crystal  symmetry  system  method  remark  result
Fe1 Nb8  Fmmm, no. 69  (0 1 0) facet, 19.4 Å thick layer  PBEsol  -  workfunction 4.0 eV
Ag2 Ba2 Ca3  C2/m, no. 12  (0 0 1) facet, 8.8 Å thick layer  r²SCAN  -  workfunction 2.8 eV
Al2 Fe1 Sc1  P4/mmm, no. 123  (1 1 0) facet, 8.3 Å thick layer  r2SCAN+rVV10  -  magnetic moment 0.6 Bohr magnetons per atom
Bi2 Br1 Cl1 O2  P4mm, no. 99  Hf$_{\mathrm{Bi}}$ center (site 2 of 2), site fraction 1/8  rev-vdW-DF2  -  substitution energy -3.3 eV
Cu2 S3 Se1 Sn1 Zn1  P1, no. 1  Te$_{\mathrm{S}}$ center (site 2 of 3), site fraction 1/12  HISS  -  calculated widest DOS gap near the Fermi level E$_F$ 1.791 eV; calculated energy gap between occupied and unoccupied states 1.791 eV
Au5 Pd2 Zn1  Pbam, no. 55  Li$_{\mathrm{Au}}$ center (site 2 of 3), 10% Li doping  r²SCAN  -  lattice parameter a 5.696 Å; b 11.39 Å; unit-cell edge length c 3.961 Å; ⟨d⟩ from the doped site to its 12 NNs 2.796 Å; change in cell volume per atom -1.892 %
Ge3 Ni1 Y2  P6/mmm, no. 191  Fe$_{\mathrm{Ni}}$ center, site fraction 1/4  HSE06  doubtful  total magnetization of the cell 2.139 μ_B
Ag1 Au2 Zn1  P4/mmm, no. 123  neutral Ag$_{\mathrm{Au}}$ center, 32-atom simulation cell, with respect to the elemental phases  HSE06  doubtful: it includes the strain energy of another functional's geometry  energy of formation 0.2 eV